Simulation summary

According to rev-vdW-DF2//r2SCAN+rVV10, the etch step (*Si)(*SiH)SiF2 + HF(g) → (*SiH)SiF3 + *SiH (HF breaking the Si-Si back bond; once the site has reacted with 1 HF) on H-Si(110) surface with each top Si atom singly terminated (1.25 nm² cell) (remark: not checked against measurements) has an adsorption energy E_ads before reaction (negative = exothermic) of -0.26 eV and a ΔE_rxn from isolated reactants to product of -1.81 eV.
According to HSE06-D3(BJ)//r2SCAN+rVV10, the etch step (*O)2SiCl2 + Cl2(g) → (*O)SiCl3 + *OCl (Cl2 breaking the Si-O back bond) on α-quartz SiO₂(0001) slab at a geminal hydroxyl coverage of 9.7 OH/nm² (1.44 nm² cell) (remark: not checked against measurements) has an adsorption energy E_ads before reaction (negative = exothermic) of -0.26 eV and a ΔE_rxn from isolated reactants to product of 2.22 eV.
According to rev-vdW-DF2//r2SCAN+rVV10, the reaction GaCl3(g) + H* → GaCl2* + HCl(g) (exchange with a surface group; the two bonds swap partners) at a surface Ge atom on H-terminated Ge(001)-(2×1) (2.56 nm² cell) (remark: not checked against measurements) has an E_ads before reaction (negative = bound) of -0.73 eV, a reaction energy from separated reactants to separated products of -0.08 eV, a product-complex energy relative to the separated reactants (products adsorbed, not yet desorbed) of -0.41 eV and a desorption energy of the gaseous product of 0.33 eV.
According to ωB97M-V//r2SCAN+rVV10, the reaction GeH4(g) → GeH3* + H* (dissociative adsorption) at the two atoms of one dimer (bare Ge and bare Ge) on otherwise H-terminated Si(001)-(2×1) (2.36 nm² cell) (remark: not checked against measurements) has an E_ads before reaction (negative = bound) of -0.38 eV and an energy of reaction, from isolated reactants to product of -2.07 eV.